DFT results

With r²SCAN+rVV10, we obtain for a C atom (in C12H33HfN4; bonded to 2 H, N and C; C-N 1.46 Å, C-C 1.53 Å; one of 3 alike) of reacted Hf(NEtMe)4 (turned into C12H33HfN4 (with H from the slab, on O)) on amorphous SiO2 surface at a coverage of 4.1 OH per nm² (coverage 0.69 per nm²) (remark: one small patch, and a learned potential made the glass; the surface is metastable, as it has a lower form; other products may be lower) a shortest bond length C-H of 1.09 Å, a longest bond length C-H of 1.10 Å and a height above the adsorbate-free surface's top heavy atom of 3.0 Å.
Calculations on an In atom (bonded to 4 O and 1 H; to 5 O without the defect; 1.86 Å from the defect) at an O vacancy holding one H (charge +1; as H on metal; the missing O was bonded to 1 In and 2 Zn; nearest metals Zn at 1.8 Å, In at 2.2 Å, Zn at 2.9 Å, Ga at 3.1 Å and Ga at 3.2 Å) in underdense amorphous InGaZnO4 of density 5.24 g/cm³ with HSE06 on r²SCAN geometries (remark: such values missed their lab check, which had only other elements; a learned potential made the glass) yield a quadrupole coupling C_Q of ¹¹⁵In of 344 MHz.